First-principles data

[r2SCAN] rhombohedral lanthanum aluminum oxide (space group R-3c, No. 167), aluminum-site manganese (MnAl), total magnetic moment 4 μB for q = 0 and 5 μB for q = -1 (remark: such barriers missed their lab check, and real ones can be far lower): classical capture barrier from the configuration-coordinate curves (electron capture at charge 0) = 0.00 eV, Marcus capture barrier (electron capture at charge 0) = 0.00 eV, Marcus capture barrier (hole capture at charge -1) = 0.69 eV
[transition-state theory on r2SCAN+rVV10] GeSe2 with an amorphous structure, reaction Ge-Se + HBr → Ge-Br + H-Se of one molecule with one Ge-Se bond, at one 2.51 Å bond picked as typical, with the attacked Ge bonded to 3 Se and 1 Ge, and the leaving Se to 3 Ge at angles of 105° and 111° to the bond (remark: not checked against measurements; a learned potential made the glass; the highest of 2 saddles; a higher saddle may lie on the way; no tunnelling or back reaction): log10 of the prefactor in s⁻¹ (including the zero-point term, 900 °C) = 13.0
[LDA + Kubo-Greenwood on PBEsol geometries] amorphous Mo60N15O25, melt-quenched, atoms at rest (remark: the same calculation in r2SCAN missed its lab check on glasses; a learned potential made the glass): residual resistivity = 229 μΩ cm
[optB88-vdW//rev-vdW-DF2] Si3H8* → SiH3SiH2SiH2* + H* on Si-terminated RhSi(011) (MnP type, b < a < c) with 10.1 F nm⁻² preadsorbed, periodic surface cell of 1.58 square nanometres (remark: the same calculation in rev-vdW-DF2 missed its lab check on clean surfaces' barriers; the surface itself rearranges; the layer rearranges into a lower form than its reference; the layer has a lower arrangement that the search missed; counts from the reactant's rearranged layer; may include a further rebuilding of the surface; a lower path, on which other bonds change too, may exist; the barrier may be too low, as DFT didn't follow the whole path; DFT didn't follow the whole path): activation barrier from the adsorbed reactant = 0.34 eV